Computed values

According to r2SCAN+rVV10, a 4-layer stack of InSe in AbbA BccB AbbA BccB stacking (sites lettered from the bottom, anions in capitals, in an applied vertical field D/ε0, positive upward, atoms held fixed, steps are vacuum above minus below, without the applied field's own drop) (remark: not checked against measurements) has an electrostatic potential step at -1 V/nm of -2888.0 mV, an electrostatic potential step at -0.4 V/nm of -1156.2 mV, an electrostatic potential step at 0 V/nm of -0.9 mV, an electrostatic potential step at 0.4 V/nm of 1154.3 mV, an electrostatic potential step at 1 V/nm of 2886.3 mV and an electrostatic potential step at 2 V/nm of 5777.1 mV.